Computed values

HSE06 run on B2 IrAl, -2.25% [001] uniaxial strain, lateral dimensions fixed finished: lowest optical-branch frequency at the BZ center (negative for an imaginary mode) = 307.5 cm-1
PBEsol run on tetragonal ordered Zn0.2Cd0.8S0.8Te0.2 (space group I-4) finished: lowest optical-branch frequency at the BZ center (negative for an imaginary mode) = 49.82 cm-1
r2SCAN+D3(BJ)-ATM run on rhombohedral LaAlB2O6 (space group R-3) finished: mh* (harmonic average over directions) = 2.405 m_0
HISS run on monoclinic ordered WNbSi1.5Ge0.5 (space group Pm) finished: density of states within about 0.2 eV of the Fermi energy = 0.323 states/eV per atom
BLYP run on hexagonal TaMoRu3Ir3 (space group P-6m2) finished: density of states within about 0.2 eV of the Fermi energy = 0.758 states/eV per atom
HSE06 run on tetragonal AgGaGe5 (space group P4/mmm) finished: density of states within about 0.2 eV of the Fermi energy = 0.311 states/eV per atom, G_VRH = 10.93 GPa, modulus of elasticity (Hill average) = 31.14 GPa, second-order elastic constant C11 = 86.52 GPa, second-order elastic constant C12 = 57.07 GPa, second-order elastic constant C13 = 62.93 GPa
r²SCAN run on orthorhombic V4C3 (space group Cmmm) (remark: doubtful: two programs disagree under PBEsol) finished: ΔEf = -0.63 eV per atom
HSE06 run on tetragonal NbRuCo2 (space group P4/mmm), lattice fixed to that of VRuCo2 finished: density of states within about 0.2 eV of the Fermi energy = 0.441 states/eV per atom, spin polarization near EF = -58.95 %, largest local magnetic moment (spin contribution) = 1.464 μB